crystal; space group; case; theory; result
Al2O3: α-Al2O3 with 1 Cl and 1 N added, and 3 O removed, structure e13791; -; -; r2SCAN meta-GGA; energy relative to the starting structure -0.19 eV
manganese aluminum (MnAl); P4/nmm; (001) surface; DFT (PBE); surface energy 1.13 J/m^2
Sc4O4SeS; Pmmn; -; r2SCAN+rVV10; net magnetization 0.00 Bohr magnetons per atom
La3Tl5 intermetallic; Cmcm; -; DFT (PBE); "density 9.72 g/cm3; formation energy with respect to competing phases -38 meV/atom; energy of cohesion 3.26 eV/atom; Fermi-level density of states 0.74 per eV per atom"
thallium strontium fluoride Tl2SrF4; I4/mmm; (001) surface; band alignment in G0W0 (on r2SCAN's bands); "ionisation potential of the most stable crystal face from one-shot GW 6.92 eV; G0W0 electron affinity 1.56 eV"
HfNF; R-3m; -; r2SCAN+D4; calculated band-gap energy 3.10 eV
TlPb2O2Cl3; C2/m; -; DD-r2SCANH with spin-orbit coupling; lowest direct band-to-band transition energy minus band gap in DD-r2SCANH 0.31 eV
barium monouranate (BaUO4); R-3m; (11-20) surface; r2SCAN+rVV10; surface energy 0.84 J/m^2